Simulation summary

r2SCAN+rVV10 predicts that Na₅OsO₆ [#12] has a largest atomic magnetic moment of 0.41 Bohr magnetons, a magnetization of 0.00 T and an energy gain of the FM state over the most stable alternative spin configuration of -5 meV per magnetic atom. B3LYP gives Mn₂VO₆ [#136] a largest atomic magnetic moment of 2.53 Bohr magnetons, a magnetization of 0.00 T and an energy gain of the FM state over the most stable alternative spin configuration of -2 meV per magnetic atom. r2SCAN+U+rVV10 gives NaHgMnF₆ [#4] (remark: the magnetic order is undecided) a largest atomic magnetic moment of 3.25 Bohr magnetons, a magnetization of 0.40 T and an energy gain of the FM state over the most stable alternative spin configuration of 0.0 meV per magnetic atom. r²SCAN gives FeV₂Se₄ [#12] a largest atomic magnetic moment of 3.50 Bohr magnetons, a magnetization of 0.00 T, a magnitude of the spin polarization at the Fermi level of 0.0 % and an energy gain of the FM state over the most stable alternative spin configuration of -9 meV per magnetic atom. r2SCAN+U predicts that ZnVSiO₄ [#63] has a largest atomic magnetic moment of 2.26 Bohr magnetons, a magnetization of 0.00 T and an energy gain of the FM state over the most stable alternative spin configuration of -97.3 meV per magnetic atom. PBEsol predicts that FeTi2S5 [Cmcm] has a largest atomic magnetic moment of 1.76 Bohr magnetons, a magnetization of 0.00 T, a magnitude of the spin polarization at the Fermi level of 0.0 % and an energy gain of the FM state over the most stable alternative spin configuration of -60 meV per magnetic atom. r²SCAN predicts that NiO(OH) [#31] has a largest atomic magnetic moment of 0.96 Bohr magnetons, a magnetization of 0.40 T and an energy gain of the FM state over the most stable alternative spin configuration of 45 meV per magnetic atom. r²SCAN predicts that ZnCoSe₂ [#115] has a largest atomic magnetic moment of 2.30 Bohr magnetons, a magnetization of 0.00 T and an energy gain of the FM state over the most stable alternative spin configuration of -147 meV per magnetic atom. r2SCAN+rVV10 predicts that BiCmBr₆ [#148] (remark: the magnetic order is undecided) has a largest atomic magnetic moment of 6.75 Bohr magnetons, a magnetization of 0.28 T and an energy gain of the FM state over the most stable alternative spin configuration of 0.0 meV per magnetic atom. PBE gives KLa2VS5 [I4/mcm] a largest atomic magnetic moment of 1.37 Bohr magnetons, a magnetization of 0.00 T, a magnitude of the spin polarization at the Fermi level of 0.0 % and an energy gain of the FM state over the most stable alternative spin configuration of -1.4 meV per magnetic atom. PBEsol predicts that CaFeH₄ [#63] (remark: the magnetic order is undecided) has a largest atomic magnetic moment of 0.24 Bohr magnetons, a magnetization of 0.06 T, a magnitude of the spin polarization at the Fermi level of 57 % and an energy gain of the FM state over the most stable alternative spin configuration of 2 meV per magnetic atom. r2SCAN+U predicts that Na₃Ni₄O₈ [#12] (remark: the magnetic order is undecided) has a largest atomic magnetic moment of 0.97 Bohr magnetons, a magnetization of 0.08 T and an energy gain of the FM state over the most stable alternative spin configuration of -2 meV per magnetic atom. r²SCAN gives Sm₃CBi [#63] (remark: 4f moments left out) a largest atomic magnetic moment of 0.11 Bohr magnetons, a magnetization of 0.11 T and a magnitude of the spin polarization at the Fermi level of 23 %. r²SCAN gives Li₂Fe₃O₅ [#2] a largest atomic magnetic moment of 3.82 Bohr magnetons, a magnetization of 1.15 T, a magnitude of the spin polarization at the Fermi level of 100 % and an energy gain of the FM state over the most stable alternative spin configuration of -28 meV per magnetic atom. r²SCAN predicts that Y₂Mn₃Co₁₄ [#166] has a largest atomic magnetic moment of 3.08 Bohr magnetons, a magnetization of 1.52 T, a magnitude of the spin polarization at the Fermi level of 55 % and an energy gain of the FM state over the most stable alternative spin configuration of 81 meV per magnetic atom. r2SCAN+rVV10 predicts that CuGe₂O₅(OH) [#31] (remark: the magnetic order is undecided) has a largest atomic magnetic moment of 1.06 Bohr magnetons, a magnetization of 0.27 T and an energy gain of the FM state over the most stable alternative spin configuration of 0.0 meV per magnetic atom.